With r2SCAN+U, we obtain for monoclinic Mg2CrP2O8 in P2_1/c, No. 14 a cell volume per atom of 11 A^3/atom.
With DFT-HSE06, we obtain for monoclinic TaAlLi4N4 in P2/m, No. 10 a cell volume per atom of 9 A^3/atom.
Calculations on LiTlO2 in I41/amd (compare: structure) with RPBE yield a volume calculated with the RPBE functional of 12.97 A^3/atom and a formation energy computed using the RPBE functional of -0.943 eV per atom.
With DFT-r2SCAN, we obtain for tetragonal Al2Pa in I4_1/amd, No. 141 a ΔHf of -0.2 eV per atom.
With r2SCAN+U, we obtain for Li3Ni2Cr3O8 in F222 a ΔHf of -2.1 eV per atom.
Calculations on monoclinic ReCoSr2O6 in P2_1/c, No. 14 with DFT-r2SCAN yield a transport spin polarization for the optimal current direction of 0.0 %, a max. AM spin splitting of 0.00 eV, an avg. altermagnetic splitting ΔE_avg of 0.000 eV and a stabilization energy of the best altermagnetic state over the best non-altermagnetic state of -6.8 meV per magnetic atom.
Calculations on rhombohedral U3P3S in R3c, No. 161 with DFT-PBE yield a ΔHf of -1.1 eV per atom.
With DFT-r2SCAN, we obtain for trigonal NiFeLi4Si6 in P-3m1, No. 164 a ΔHf of -0.3 eV per atom.
With DFT-r2SCAN, we obtain for BaCu2P2 in I4/mmm a ΔHf of -0.6 eV per atom.
With r2SCAN+U, we obtain for orthorhombic AlFeCoO4 in Imma, No. 74 a max. atomic moment of 4.02 Bohr magnetons, a saturation magnetization of 1.32 T and a lowest energy among non-FM spin configurations, referenced to FM of 5 meV per magnetic atom. When AlFeCoO4 (spinel, Fd-3m) is measured, the saturation moment per atom is 0.133 μB (0 K).
With DFT-HSE06, we obtain for normal spinel Mg2TiO4 in Fd-3m a net magnetic moment μ of 0.0 μB/atom.
Calculations on KVOF3 in Cmc21 with DFT-r2SCAN yield a ΔHf of -3.1 eV per atom.
Calculations on FeTiO3 in P-1 with r2SCAN+U yield a mass per unit volume of 4.74 g/cc and an energy relative to the most stable decomposition products of -18 meV atom⁻¹. Experiment gives FeTiO3 (ilmenite, R-3) a density of 4.786 g/cm³ (298 K, X-ray cell volume).
With r2SCAN+U, we obtain for monoclinic ScFeCs2O4 in C2, No. 5 a net magnetic moment μ of 0.0 μB/atom.
With DFT-r2SCAN, we obtain for monoclinic Ti4Li3O9 in Cm, No. 8 a ΔHf of -3.0 eV per atom.
Calculations on CsCl-type HgLa with DFT-r2SCAN yield a max. atomic moment of 0.19 Bohr magnetons, a saturation magnetization of 0.08 T, a spin polarization ratio at the Fermi energy (absolute value) of 41 % and a lowest energy among non-FM spin configurations, referenced to FM of 18 meV per magnetic atom.
With DFT-PBE, we obtain for B2 OsHf a K0 of 223 GPa.
With DFT-r2SCAN, we obtain for RbEu2Ta3O10 in P4/mmm a ΔHf of -3.2 eV per atom.
With DFT-r2SCAN, we obtain for orthorhombic FeSb2 in Pnnm, No. 58 a net magnetic moment μ of 0.0 μB/atom.
With DFT-r2SCAN, we obtain for orthorhombic OsScBa2O6 in Cmcm, No. 63 a cell volume per atom of 14 A^3/atom.
Calculations on CsCo2O4 in I-4 with DFT-HSE06 yield a max. atomic moment of 3.03 Bohr magnetons, a saturation magnetization of 0.09 T and a lowest energy among non-FM spin configurations, referenced to FM of -440 meV per magnetic atom.
With DFT-r2SCAN, we obtain for monoclinic VNa4O4F in P2_1, No. 4 a net magnetic moment μ of 0.0 μB/atom.
Calculations on FeCoPt2 in P4/mmm with DFT-PBE yield a cell volume per atom of 14 A^3/atom.
Calculations on trigonal Ge3Te2Se in P31m, No. 157 with r2SCAN+D4 yield a ΔHf of 0.0 eV per atom.